At the PBEsol+D3(BJ) level, NaLi2Se8S (Imm2) shows a DOS within ~0.4 eV of EF of 0.297 states/eV per atom. According to r²SCAN+rVV10, Au5Cr (Cmmm) (ε_biax = -1.5% in the (001) plane) has a DOS within ~0.4 eV of EF of 0.317 states/eV per atom and a largest local magnetic moment (spin contribution) of 3.938 μ_B. At the TM level, Pt2Zr2Se7Te (P3m1) shows a DOS within ~0.4 eV of EF of 0.222 states/eV per atom. At the GGA-PBEsol level, Y3Ru2In (P4/mmm) shows a DOS within ~0.4 eV of EF of 0.549 states/eV per atom. At the SCAN level, AlB6N4P3 (R3m) (ε_biax = -1.5% in the (0001) plane) shows a DOS within ~0.4 eV of EF of 0.038 states/eV per atom. According to optB88-vdW, TiCu2 (P6/mmm) has a DOS within ~0.4 eV of EF of 0.757 states/eV per atom. According to LDA, half-Heusler MgPtSb (F-43m) has a DOS within ~0.4 eV of EF of 0.419 states/eV per atom. At the HSE level, Zr3As4 (I-43d) shows a DOS within ~0.4 eV of EF of 0.144 states/eV per atom. According to LAK, AlPd2Mg2 (C2/m) has a DOS within ~0.4 eV of EF of 0.333 states/eV per atom. At the r²SCAN+rVV10 level, Ru2YP2 (Fmmm) shows a DOS within ~0.4 eV of EF of 0.348 states/eV per atom. According to TPSS, Si6GeCSn4 (C2) (+2.4% biaxial strain in the (001) plane, other dimensions held) has a DOS within ~0.4 eV of EF of 0.146 states/eV per atom. At the v2-sregTM level, TiW2HfO8 (Cmmm) (at the lattice parameters of HfZr2TiO8) shows a DOS within ~0.4 eV of EF of 0.503 states/eV per atom. According to HSE, ZnNiRhAl (Imm2) has a DOS within ~0.4 eV of EF of 0.313 states/eV per atom. According to rMS-RPBEl, AlMoTi2C2 (P3m1) has a DOS within ~0.4 eV of EF of 0.361 states/eV per atom. According to r²SCAN+rVV10, Au2Ti (I4/mmm) has a DOS within ~0.4 eV of EF of 0.498 states/eV per atom, a spin polarisation near the Fermi level of 42.74 % and a largest local magnetic moment (spin contribution) of 0.451 μ_B. At the r²SCAN+rVV10 level, Pt2Mo2Se7Te (P3m1) (at the lattice parameters of Zr2Pt2Se7Te) (remark: doubtful: two programs disagree under rVV10) shows a DOS within ~0.4 eV of EF of 0.366 states/eV per atom, a spin polarisation near the Fermi level of 78.09 % and a largest local magnetic moment (spin contribution) of 1.990 μ_B.